First-principles data

Compound, Space group, Case, Theory, Result
Zr2Pd5Pt, Pbam, -, DFT (r2SCAN), average net Bader charge per Zr atom 1.84 e; average net Bader charge per Pd atom -0.54 e; average net Bader charge per Pt atom -0.95 e
HfRu4Ga3, Pmmm, 99Ru Mössbauer spectrum, DFT (r2SCAN), mean IS (vs. metallic Ru) -0.49 mm/s
strontium gadolinium fluoride SrGdF5, "C2/c, #15", -, DFT (r2SCAN), energy above hull (E_hull) 11 meV per atom; energy of cohesion 5.79 eV/atom; mass density 5.76 g/cc
Ca-Sc-Pt compound CaScPt, "Pnma, #62", -, DFT (r2SCAN), magnitude of the Sc quadrupole coupling constant 5.42 MHz; highest zero-field quadrupole resonance frequency of the Sc nuclei 1.16 MHz
Ca3Te2Se, "P-3m1, #164", -, r2SCAN+rVV10, nearest-neighbour Ca–Se distance 3.02 Å; nearest-neighbour Ca–Te distance 3.14 Å
Zr2V6Sb9, P4/nmm, -, DFT (r2SCAN), number of electrons in occupied 4d states per Zr atom 3.2; band center ε_4d − E_F of occupied Zr states -2.40 eV; number of electrons in occupied 3d states per V atom 4.0; band center ε_3d − E_F of occupied V states -1.72 eV; number of electrons in occupied 5s states per Sb atom 1.6; band center ε_5s − E_F of occupied Sb states -9.70 eV
Ti-Ru-Rh-Ga compound TiRuRhGa, "F-43m, #216", -, DFT (r2SCAN), density of states at the Fermi level 0.065 per eV per atom
Y-Ni-In compound Y2Ni4In3, "Cmce, #64", -, DFT (r2SCAN), orbital-resolved DOS at E_F for Y 4d (eV⁻¹ per Y atom) 0.52; orbital-resolved DOS at E_F for Ni 3d (eV⁻¹ per Ni atom) 0.59; orbital-resolved DOS at E_F for In 5s (eV⁻¹ per In atom) 0.041; orbital-resolved DOS at E_F for In 5p (eV⁻¹ per In atom) 0.43
sodium indium bromide Na6InBr8, "Fm-3m, #225", -, r2SCAN+rVV10, heat of formation -1.58 eV/atom
Mg2Pd6BAs, P-1, -, DFT (r2SCAN), bulk resistivity times mean free path along the axis where the product is largest 25.6 ×10⁻¹⁶ Ω m²
hafnium gallium germanide HfGa2Ge, "I4/mmm, #139", -, DFT (r2SCAN), average net Bader charge per Hf atom 1.37 e; average net Bader charge per Ga atom -0.26 e; average net Bader charge per Ge atom -0.85 e
Na3CrV3S8, R3m, -, DFT (r2SCAN), orbital-resolved DOS at E_F for Cr 3d (eV⁻¹ per Cr atom) 0.069; orbital-resolved DOS at E_F for V 3d (eV⁻¹ per V atom) 0.82; orbital-resolved DOS at E_F for S 3p (eV⁻¹ per S atom) 0.11
potassium mercury fluoride K3HgF6, "P21/c, #14", -, DFT (r2SCAN), electron DOS effective mass 7.4 m_e; electron effective density of states (Nc) at room temperature 5e+20 per cm³; E(next same-spin CB) − E(lowest CB) 0.00 eV; energy of the opposite-spin conduction band minimum above the CBM 3.94 eV; hole effective mass 7.8 m_e; hole DOS effective mass 8.9 m_e
Mg-Rh-Ag compound Mg2RhAg2, "Cmmm, #65", -, DFT (r2SCAN), spectral extent of optical hyperbolicity 0.00 eV; avg. Im ε_inter for λ from 800 to 2500 nm 33
hafnium titanium tantalum nitride Hf3Ti4TaN8, "R-3m, #166", -, DFT (r2SCAN), bulk resistivity times mean free path along the axis where the product is largest 7.56 ×10⁻¹⁶ Ω m²
HfTi2Ni9, P4/mmm, -, DFT (r2SCAN), number of electrons in occupied 5d states per Hf atom 3.3; band center ε_5d − E_F of occupied Hf states -4.02 eV; number of electrons in occupied 3d states per Ti atom 2.9; band center ε_3d − E_F of occupied Ti states -3.45 eV; number of electrons in occupied 3d states per Ni atom 8.8; band center ε_3d − E_F of occupied Ni states -2.80 eV
AlPSe3S, P1, -, hybrid DFT (HSE06), theoretical band gap 2.33 eV
lanthanum yttrium molybdenum carbide LaYMo2C3, "Cm, #8", -, DFT (r2SCAN), avg. Im ε_inter for λ from 800 to 2500 nm 24
ScZr3Ir4, Pmmm, -, DFT (r2SCAN), density of states at the Fermi level 0.74 per eV per atom
α-Si3N4, P31c, -, r2SCAN shifted to the HSE06 gap, direct absorption edge (α = 1 μm⁻¹) 6.57 eV; theoretical absorption onset energy minus bandgap 0.43 eV; direct absorption edge (α = 10 μm⁻¹) 7.30 eV; α at 589 nm (direct transitions only) 0.00 per μm; photovoltaic efficiency limit of a 0.5 μm film from direct optical transitions 0.0 %
yttrium silver copper oxide Y2AgCuO4, "P-6m2, #187", -, DFT (r2SCAN), number of electrons in occupied 4d states per Ag atom 9.7; band center ε_4d − E_VBM of occupied Ag states -3.36 eV; number of electrons in occupied 4d states per Y atom 1.2; band center ε_4d − E_VBM of occupied Y states -3.76 eV; number of electrons in occupied 3d states per Cu atom 9.6; band center ε_3d − E_VBM of occupied Cu states -1.00 eV
Y8AsTe4Se3, "R-3m, #166", -, r2SCAN+rVV10, ε_2^inter(0.5 eV) 78; ε_2^inter(0.75 eV) 22; ε_2^inter(1 eV) 8.0; ε_2^inter(1.25 eV) 9.5; ε_2^inter(1.5 eV) 18; ε_2^inter(2 eV) 6.0
barium nickel silver phosphide BaNiAgP, "P4/nmm, #129", -, DFT (r2SCAN), CIELAB lightness L* 73; CIE a* -4; CIE b* 3; chroma (C*_ab) 5
cesium sodium cadmium fluoride Cs2NaCdF6, "Fm-3m, #225", -, DFT (r2SCAN), orbital-resolved DOS at E_F for Cd 4d (eV⁻¹ per Cd atom) 1.10; orbital-resolved DOS at E_F for F 2p (eV⁻¹ per F atom) 0.86
Mg-Pt-Zn compound Mg2PtZn, "Pmmn, #59", -, DFT (r2SCAN), real permittivity ε′ at 633 nm -20; imaginary permittivity ε″ at 633 nm 17
potassium promethium samarium oxide K3Pm2SmO6, "C2/m, #12", -, DFT (r2SCAN), effective electron mass at 7° to the ab-plane normal 0.69 m_e; effective mass of electrons in the plane perpendicular to that direction 0.70 m_e
C20H14Te2, "C2/c, #15", -, r2SCAN+rVV10, number of electrons in occupied 2p states per C atom 3.1; band center ε_2p − E_VBM of occupied C states -5.37 eV; number of electrons in occupied 1s states per H atom 0.7; band center ε_1s − E_VBM of occupied H states -6.01 eV; number of electrons in occupied 5s states per Te atom 1.8; band center ε_5s − E_VBM of occupied Te states -10.00 eV
rubidium plutonium chloride Rb3PuCl6, "P21/c, #14", -, r2SCAN+rVV10 shifted to the HSE06 gap, long-wavelength refractive index 1.57; ion-clamped dielectric constant 2.46; index of refraction at 589 nm 1.58; Δn (long-wavelength limit) 0.004; birefringence value (Δn) at λ = 589 nm 0.004; Abbe's number 58
Ca-Ag-Al compound CaAgAl4, "Cmcm, #63", -, DFT (r2SCAN), CIELAB lightness L* 86; CIE a* 0.00; CIE b* -1; chroma (C*_ab) 1
Cr-Pd-Ga compound CrPd9Ga2, "P4/mmm, #123", -, DFT (r2SCAN), zz component of the Cr electric-field-gradient tensor in its principal axis system 1.43 ×10²¹ V/m²; EFG asymmetry parameter η at the Cr site 0.00; magnitude of the Cr quadrupole coupling constant 5.20 MHz; highest zero-field quadrupole resonance frequency of the Cr nuclei 2.60 MHz; zz component of the Ga electric-field-gradient tensor in its principal axis system -0.04 ×10²¹ V/m²; EFG asymmetry parameter η at the Ga site 0.00
hafnium nickel antimonide HfNiSb, "P-6m2, #187", -, DFT (r2SCAN), avg. Im ε_inter for λ from 800 to 2500 nm 16
YScZn10, Pmmm, -, DFT (r2SCAN), reflectivity for light of wavelength 450 nm 52 %; reflectivity for light of wavelength 550 nm 53 %; reflectivity for light of wavelength 633 nm 52 %; reflectivity for light of wavelength 650 nm 52 %